Within LDA+SOC, CaMgSbH (space group P4/nmm) is found to have a C44 of 33.85 GPa, a Poisson's ratio from the Hill-averaged bulk and shear moduli of 0.223, a longitudinal acoustic velocity (polycrystalline average) of 4.679 km/s, a polycrystalline shear wave velocity of 2.794 km/s and a Debye temperature (elastic) of 342.4 K.